First-principles data

formula  functional  remark  result
one Sc atom on free-standing pristine monolayer 1H-MoTe2  RPBE on r²SCAN+rVV10 geometries  not checked against measurements; a trap on the path costs more to leave; assumes that the spin changes freely  energy barrier for passing through the monolayer from the landing site 0.75 eV
isolated Pt atom on a suspended pristine InSe monolayer  rev-vdW-DF2 on r²SCAN+rVV10 geometries  not checked against measurements; a trap on the path costs more to leave  energy barrier for passing through the monolayer from the landing site 0.65 eV
Pd/1T-PtSe₂ monolayer with one upper-face Se monovacancy (one Pd atom, no substrate)  HSE06+rVV10 on r²SCAN+rVV10 geometries  not checked against measurements  out-of-plane diffusion barrier across the sheet from the top side, from the landing site 3.20 eV; out-of-plane diffusion barrier across the sheet from the bottom side, from the landing site 1.41 eV
one Cs atom on free-standing nanoporous graphene with a pore made by removing one carbon hexagon, its 6 rim atoms replaced by O  HSE06+rVV10 on r²SCAN+rVV10 geometries  not checked against measurements; leaving the opening costs more  energy barrier for passing through the monolayer from the landing site 0.25 eV
one Zr atom on free-standing graphene with a four-atom vacancy (one C plus its three nearest neighbours removed) whose 6 rim atoms each carry one H  rev-vdW-DF2 on r²SCAN+rVV10 geometries  not checked against measurements; assumes that the spin changes freely; leaving the opening costs more  energy barrier for passing through the monolayer from the landing site 0.06 eV; barrier to cross the sheet from its most stable binding site 0.35 eV
one rhenium atom on free-standing graphene with a double vacancy whose 4 edge atoms are replaced by oxygen  r²SCAN+rVV10  not checked against measurements; the atom falls into the opening, which then holds it; a hop in from further out wasn't calculated; leaving the opening costs more  energy barrier for passing through the monolayer from the landing site 0.00 eV
one Y adatom on free-standing monolayer 1H-MoS₂ with a 21.8° pentagon/heptagon tilt grain boundary (Mo-Mo bonded)  rev-vdW-DF2 on r²SCAN+rVV10 geometries  not checked against measurements  energy barrier for passing through the monolayer from the landing site 4.11 eV
isolated aluminum atom on a free-standing hexagonal BN monolayer with a single boron vacancy  RPBE on r²SCAN+rVV10 geometries  not checked against measurements; leaving the opening costs more  energy barrier for passing through the monolayer from the landing site 0.55 eV
single Cr atom on Se-deficient freestanding monolayer GaSe, one Se atom removed from the top surface  HSE06+rVV10 on r²SCAN+rVV10 geometries  not checked against measurements; a trap on the path costs more to leave; from below, a trap on the path costs more to leave; the highest hop lies on one face, not in the crossing; leaving the opening costs more  out-of-plane diffusion barrier across the sheet from the top side, from the landing site 1.25 eV; out-of-plane diffusion barrier across the sheet from the bottom side, from the landing site 0.46 eV
one V atom on free-standing monolayer 1H-MoS2 with a vacancy of one Mo and all its six S neighbours  r²SCAN+rVV10  not checked against measurements; the empty opening is metastable; the atom falls into the opening, which then holds it; a hop in from further out wasn't calculated; leaving the opening costs more  energy barrier for passing through the monolayer from the landing site 0.00 eV
one Au atom on free-standing monolayer 1T-ZrS2 with one S vacancy in the upper face  HSE06+rVV10 on r²SCAN+rVV10 geometries  not checked against measurements  out-of-plane diffusion barrier across the sheet from the top side, from the landing site 2.71 eV; out-of-plane diffusion barrier across the sheet from the bottom side, from the landing site 0.21 eV
Ni/h-BN free-standing monolayer with a pentagon-heptagon grain boundary, tilt angle 21.8°, homoelemental B-B bonds (one Ni atom)  r²SCAN+rVV10  not checked against measurements  out-of-plane diffusion barrier across the sheet from the top side, from the landing site 1.44 eV; out-of-plane diffusion barrier across the sheet from the bottom side, from the landing site 1.03 eV